formula	space group	system	theory	remark	result
α-GaN	-	Ca–P defect pair (Ca_Ga–P_N), C1 geometry, q = +1	RPBE at r²SCAN's lattice	-	d(P–N) at the defect 1.836 Å
initially bare amorphous HfO2, after replacing 0.8 O per nm² by 2 F each	-	reaction O(surface) + 2 HF(g) → 2 F(surface) + H2O(g), 1.20 nm² cell	RPBE//r²SCAN+rVV10	not checked against measurements; one patch of a glass that a learned potential made	mean energy change of the reaction on going from zero to this coverage -2.40 eV
tetragonal Ti-Al compound TiAl3	I4/mmm, #139	vacancy-assisted Ta migration, replacing aluminum, with an aluminum-site vacancy as its partner	RPBE on r²SCAN geometries	the same calculation in r2SCAN missed its lab check; a lower, disordered structure isn't counted; an upper bound	E_a for diffusion at constant c_v 0.99 eV
CH3N adsorbed on Si-terminated tetragonal MoSi2(112)	-	-	r²SCAN+rVV10//rev-vdW-DF2	the same calculation in rev-vdW-DF2 missed its lab check	reaction energy to form it from the gases CH4, NH3 and H2 0.35 eV
cubic Y2O3	Ia-3, #206	Ag interstitial (Ag_i), dopant-favourable growth limit, μ_Ag − μ_Ag(elemental) = 0 eV	r²SCAN with HSE06 band edges	a lower state may be missing; the guest may have taken a host atom's site; not checked against measurements	E_form at the VBM (q = -1) 9.28 eV
alpha-Ge	-	C–H defect pair (C_Ge–H_i), at the experimental lattice parameters, charge state -1, C_3v symmetry	r2SCAN meta-GGA	-	C–H bond length at the defect (64-site supercell, single k-point) 1.105 Å; total spin moment m_spin 0 μ_B
acid dissociation [Ta(O2)(OH)4(H2O)]⁻ ⇌ [Ta(O2)(OH)5]²⁻ + H⁺ in aqueous solution	-	ligand, in any protonation state: peroxide	PBE0-D3(BJ)/SMD//B3LYP-D4 with 12 explicit outer waters	the same calculation in ωB97M-V/SMD missed its lab check; the method's mean absolute error on like measurements is 2.2 log units	acid ionization constant (pK_a) at 25 °C 5.1
the aqueous oxidation of the Ge-H bond of Ge(SiH3)(OH)2-H (a cluster model of SiGe) by H2O2	-	3 further explicit waters, etchant at 1 mol/L, one-step oxidation	ωB97M-V/SMD//B3LYP-D4	this method missed its lab check; probably too high, as this functional overestimates saddles with a long O-O bond	Gibbs free energy of activation relative to the separated reactants at 25 °C (Ge–O and H–O forming, Ge–H and O–O breaking, 4 H transferred) 162.2 kJ mol⁻¹
non-crystalline In–Ga–Zn oxide with [In]:[Ga]:[Zn] = 4:2:3	-	O atom (bonded to 3 In and 1 Zn; 3.32 Å from the defect) at an O vacancy (charge +2; the missing O was bonded to 2 In, 1 Ga and 1 Zn; nearest metals Zn at 2.0 Å, In at 2.2 Å, Ga at 2.3 Å, In at 2.6 Å and Zn at 3.1 Å)	LAK on r²SCAN geometries	such values missed their lab check; a learned potential made the glass	nuclear quadrupole coupling constant C_Q of ¹⁷O 3.33 MHz
P-4m2 Si3Ge with 3.8×10²⁰ Ga atoms/cm³ occupying 1.04% of the Si positions	-	ordered alloy, periodic array of neutral dopants, site beside 2 Si and 2 Ge, at the undoped r2SCAN lattice, site symmetry mm2, no spin-orbit coupling	LAK on r²SCAN geometries	the same calculation in HSE06 missed its lab check; another form is close in energy, and other methods may prefer it	m*_opt along c (rigid-band model of the undoped host at the same hole density) 0.338 mₑ; optical effective mass perpendicular to the c axis of the undoped host in the rigid-band approximation at the same hole concentration 0.341 mₑ
monoclinic ZrO2	P2_1/c, #14	C interstitial (C_i), charge -1, spin 1/2, about C1 symmetry, nucleus: Zr with 7 O at 2.13 to 2.33 Å and 1 C at 2.19 Å, 2.19 Å from the atom with the most spin	PBEsol on HSE06 geometries	this charge is never the stable one; the isotropic part is numerically unsure by about 3 MHz; the isotropic part lacks core polarization	⁹¹Zr Fermi contact term A_iso -9.63 MHz
reaction [Si(C2O4)(OH)3]⁻ + H2O ⇌ [Si(C2O4)(OH)4]²⁻ + H⁺ in aqueous solution	-	ligand, in any protonation state: oxalate	ωB97M-V/SMD//B3LYP-D4 with 12 explicit outer waters	this method missed its lab check; the method's mean absolute error on like measurements is 1.6 log units	acid ionization constant (pK_a) at 25 °C 8.1; standard molar Gibbs energy of reaction at 25 °C 46.1 kJ mol⁻¹
Si-N hydrolysis in Si(OH)3-NHSiH3 (SiN cluster model, aqueous, F⁻-assisted)	-	microsolvated by 3 extra waters, 1 mol/L etchant, associative route, not the most favorable path found	PBE0-D3(BJ)/SMD//B3LYP-D4	this method missed its lab check; ωB97M-V's Si-N barriers are far below those from measured etch rates	Δ‡G at 25 °C (greatest increase from the reactants or any preceding local minimum) 90.0 kJ mol⁻¹
single In atom on free-standing graphene with a three-atom vacancy	-	-	r²SCAN+rVV10	not checked against measurements; a trap on the path costs more to leave; leaving the opening costs more	energy barrier for passing through the monolayer from the landing site 0.51 eV
gas-phase reaction Cu(acac)(CNMe) → Cu(acac) + CNMe	-	CNMe: methyl isocyanide, acac: acetylacetonato	CCSD(T)//PBE0-D3(BJ)	-	bond dissociation enthalpy at 298 K 174.3 kJ mol⁻¹
amorphous SiO2 with 4.1 Si-CH3 per nm²	-	C atom (in C5H10O2; bonded to 4 C) of reacted tBuCOOH (turned into C6H13O2 (with CH3 from the slab, on Si)), coverage 0.69 per nm²	HSE06 ΔSCF on r²SCAN+rVV10 geometries	its lab check passed, but had no case like this; one small patch, and a learned potential made the glass; other products may be lower	C 1s XPS binding energy referred to the vacuum level of the surface before adsorption and calibrated to a single measured peak 290.02 eV
HfF4 in amorphous form	-	reaction Hf* + 4 F* + Hacac(g) → Hf vacancy + HfF3(acac)(g) + HF(g) at a top Hf atom (originally bonded to 6 F), 1.39 nm² surface cell	RPBE//r²SCAN+rVV10	r2SCAN+rVV10 missed its lab check on which materials etch; one site of one small amorphous model	overall ΔE per removed atom 0.76 eV
hexagonal lithium nickel nitride (Li5Ni3N3)	P-62m, #189	DFT-r2SCAN optimised crystal structure	LAK + Boltzmann transport with a constant relaxation time	the same calculation in r2SCAN missed its lab check on Hall coefficients for a constant mean free path; a component's sign depends on the scattering that is assumed; so anisotropic that a polycrystal's value can lie far from the mean; numerically unsure, as it hardly conducts in one direction	weak-field ordinary Hall coefficient at 295 K with the magnetic field along the a axis -0.506 ×10⁻¹⁰ m³/C; low-field ordinary R_H (295 K, H ∥ c) -18.3 ×10⁻¹⁰ m³/C; ordinary R_H at 295 K (low-field limit, directional average, negative if electron-like) -6.44 ×10⁻¹⁰ m³/C
non-crystalline In–Ga–Zn oxide with [In]:[Ga]:[Zn] = 3:2:1	-	O atom (bonded to 3 In at 2.00 to 2.16 Å) (the lower in coupling of 2 such), defect-free, melt-quenched sample 1	LAK on r²SCAN geometries	such values missed their lab check; a learned potential made the glass	nuclear quadrupole coupling constant C_Q of ¹⁷O 4.72 MHz
an adlayer of CH3CH(CH2)CH3 on Al-terminated RuAl(100)	-	1.07 nm² cell	rev-vdW-DF2	not checked against measurements; at best metastable in rev-vdW-DF2; a forced packing, past saturation	mean energy of formation per adsorbate from CH4(g) and H2(g) at 7.4 per nm² 3.89 eV
amorphous form of InGaZnO4	-	Ga atom (bonded to 4 O and 1 H; to 4 O without the defect; 1.90 Å from the defect) at interstitial H (charge -1; as H on metal; nearest metals Zn at 1.6 Å, Ga at 1.9 Å, Zn at 2.7 Å, Zn at 3.0 Å and Zn at 3.6 Å)	HSE06 on r²SCAN geometries	such values missed their lab check; a learned potential made the glass; usually not the lowest form at this charge	gallium-71 quadrupolar coupling C_Q -25.1 MHz
bare Co(0001) slab	-	surface Co atom (bonded to 9 Co, and to Si of the adsorbate; 0.1 Å below the adsorbate-free surface's top heavy atom) beside reacted Si2Cl6 (split into Cl3Si2 (on Co) and 3 × Cl (on Co)), surface coverage 1.19 nm⁻²	r²SCAN ΔSCF on r²SCAN+rVV10 geometries	its lab check passed, but had no case like this; its calibration, in a metal, may not carry over; other products may be lower; about the mean of a spin-split line	Co 2p3/2 BE (vs. E_F, one-point calibration to experiment) 778.42 eV
RhSn4	I41/acd	r2SCAN structure	LAK + Boltzmann transport with a constant mean free path	not checked against measurements	transverse ordinary magnetoresistance Δρ/ρ_0 (three-axis mean, B × mean free path = 100 T·nm) 5.4 %; transverse ordinary magnetoresistance Δρ/ρ_0 (three-axis mean, B × mean free path = 1000 T·nm) 95 %; orbital LMR at B × MFP = 100 T nm (mean of three axes) 2.2 %; orbital LMR at B × MFP = 1000 T nm (mean of three axes) 26 %
HCl attack on a Ge(OGeH3)(OH)2-OGeH3 cluster representing GeO2 with Ge–O bond rupture in aqueous medium	-	microsolvated by 3 additional H2O, c(preassociated etchant) = 1 mol/L, associative path	ωB97M-V/SMD//B3LYP-D4	this method missed its lab check	E_el(reactant complex) − E_el(separated reactants) -54.8 kJ mol⁻¹; ΔE_elec of TS1 (Ge–Cl formation, H transfer) vs. separated reactants -42.6 kJ mol⁻¹; electronic energy of the intermediate adduct with respect to the isolated reactants -53.4 kJ mol⁻¹; electronic energy of the second transition state (Ge–O bond breaking) with respect to the isolated reactants -41.9 kJ mol⁻¹; product complex (PC) electronic energy relative to infinitely separated reactants -48.3 kJ mol⁻¹